First-principles data

Compound & Symmetry & Method & Remark & Energy of mixing from SiSn and SiGe in the P63mc structure [meV/atom] \\
\hline
ordered Si0.5Sn0.25Ge0.25 & Cm & r2SCANh & doubtful: it includes the strain energy of another functional's geometry & 20.70 \\